BiSb3Te6 [Cm], neutral Te vacancy (site 4 of 6), 30-atom cell by DFT-LDA -> density of states within about 0.4 eV of the Fermi level 0.270 states/eV per atom
Si3CGe2 [P3m1], neutral C-on-Si antisite (next to 1 C), 24-atom cell by DFT-LDA -> density of states within about 0.4 eV of the Fermi level 0.144 states/eV per atom
Zn<sub>3</sub>V [No. 221], substitutional gallium impurity at the zinc site (Ga<sub>Zn</sub>), sublattice concentration 1/24 by r²SCAN -> density of states within about 0.4 eV of the Fermi level 0.452 states/eV per atom
TiMoN [C2/c] by GGA-PBE -> density of states within about 0.4 eV of the Fermi level 0.577 states/eV per atom
A15 IrTi<sub>3</sub>, substitutional cobalt impurity at the iridium site (Co<sub>Ir</sub>), sublattice concentration 1/8 by LAK -> density of states within about 0.4 eV of the Fermi level 1.127 states/eV per atom
Ta<sub>2</sub>TiN<sub>3</sub> [No. 139], neutral titanium-on-tantalum antisite defect (Ti<sub>Ta</sub>), 30-site supercell by WC -> density of states within about 0.4 eV of the Fermi level 0.411 states/eV per atom
PtTiSe<sub>4</sub> [No. 164], substitutional scandium impurity at the titanium site (Sc<sub>Ti</sub>), sublattice concentration 1/4 by PBE+D3(BJ) -> density of states within about 0.4 eV of the Fermi level 0.235 states/eV per atom
iron [No. 139] by RPBE -> density of states within about 0.4 eV of the Fermi level 1.230 states/eV per atom, largest spin moment on one atom 1.597 μB; vs expt.: Fe (fcc, Fm-3m): ordered moment = 0.7 μB (for Fe, metastable fcc phase)
ordered Ta<sub>0.5</sub>Nb<sub>0.5</sub>N [No. 38], neutral niobium-on-tantalum antisite defect (Nb<sub>Ta</sub>), +3% biaxial strain in the (11-20) plane, 32-atom supercell by GGA-PBE -> density of states within about 0.4 eV of the Fermi level 0.191 states/eV per atom
Co3NiSi4 [R3] by GGA-PBEsol -> density of states within about 0.4 eV of the Fermi level 0.348 states/eV per atom
TaHf<sub>4</sub>C<sub>5</sub> [No. 87] by GGA-PBEsol -> density of states within about 0.4 eV of the Fermi level 0.187 states/eV per atom
Al<sub>6</sub>Ni<sub>3</sub>Co<sub>2</sub>Ir [No. 139], neutral aluminum-on-nickel antisite defect (Al<sub>Ni</sub>) (14-fold site), 24-site supercell by GGA-PBE -> density of states within about 0.4 eV of the Fermi level 0.501 states/eV per atom, spin polarisation near the Fermi level -8.62 %
Ga<sub>4</sub>Ru<sub>3</sub> [No. 2] by GGA-PBEsol -> density of states within about 0.4 eV of the Fermi level 0.715 states/eV per atom
Sn<sub>2</sub>Cu<sub>5</sub>Ag [No. 25], substitutional cadmium impurity at the tin site (Cd<sub>Sn</sub>) (site 1 of 2), x_Cd = 25% by GGA-PBEsol -> density of states within about 0.4 eV of the Fermi level 0.284 states/eV per atom
rock-salt indium(III) phosphide [No. 225], substitutional bismuth impurity at the indium site (Bi<sub>In</sub>), sublattice concentration 1/16 by r²SCAN (remark: doubtful) -> density of states within about 0.4 eV of the Fermi level 0.396 states/eV per atom
Pt<sub>2</sub>Sn<sub>2</sub>S<sub>2</sub>SbSe<sub>5</sub> [No. 8], two widely spaced dopants by r²SCAN+rVV10 -> density of states within about 0.4 eV of the Fermi level 0.244 states/eV per atom